Calculated properties

PET-MAD-S 1.6 (machine-learned potential) predicts that Al₄PAs₂Sb (No. 160) has an E_f of -0.51 eV per atom.